Simulation summary

Crystal  Symmetry  System  Theory  Remark  Surface energy per unit area [J/m²]
orthorhombic ThCo2Ni3  Cmmm  (041) surface  DFT (r2SCAN)  -  2.1
rhombohedral La2NiMnO6  -  (0001) surface  DFT (r2SCAN)  -  1.5
scheelite-type PbWO4  -  (001) surface  DFT (r2SCAN)  -  0.3
eight-layer shifted hexagonal perovskite Ba8CoNb6O24  -  (0001) surface  DFT (r2SCAN)  -  0.7
beta-Cu2V2O7  C2/c  (11-1) surface  r²SCAN+U+rVV10  -  0.7
antiperovskite Co3GaN  -  (310) surface  DFT (r2SCAN)  -  1.6
orthorhombic MgCd2Se2S  Cmc2_1  (310) surface  r²SCAN+rVV10  -  0.5
ScBe5  P6/mmm  (30-31) surface  DFT (r2SCAN)  -  2.5
Ti2NbC  C2/m  (11-2) surface  DFT (r2SCAN)  -  1.9
rhombohedral ordered HgSe0.2S0.8  R3m  (11-20) surface  r²SCAN+rVV10  -  0.3
CaTiMo(PO4)3  R3c  (11-20) surface  r²SCAN+U  perhaps lowered by a distortion  1.2
trigonal Sc2NbN3  P-3m1  (10-12) surface  DFT (r2SCAN)  -  1.4